{"formula": "O7 Re2", "sg": "P2_12_12_1", "xc": "r2SCAN+rVV10", "calculated lowest direct bandgap including spin-orbit interaction [eV]": 3.06}